Calculated properties

Crystal  Space group  Case  Theory  Result
HgBiOSe  C2  constrained to the HgBiOS lattice  B1WC  theoretical smallest direct gap 2.313 eV
Sc6WO12 (scandium tungsten oxide)  R-3  -  TPSSh  theoretical smallest direct gap 4.404 eV
Mg4Bi2AsPO12  Amm2  at 1.5 GPa  M06-SX  theoretical smallest direct gap 5.382 eV
SrInF5  P-1  -  HISS  theoretical smallest direct gap 6.858 eV
CaBeSi2N4  I-4  -  B3PW91  theoretical smallest direct gap 5.036 eV
ordered AlAs0.2Sb0.8  R3m  -  HSE06  theoretical smallest direct gap 1.099 eV
AuCuF6 (gold copper fluoride)  R-3  +4.5% [0001]/[11-20] shear strain  HISS  theoretical smallest direct gap 0.585 eV; energy relative to the unstrained cell 0.543 meV/atom; shear stress 0.504 GPa
CsRbLiRhBr6  P3m1  (11-20) in-plane biaxial strain of +1.5%  B3PW91  theoretical smallest direct gap 3.350 eV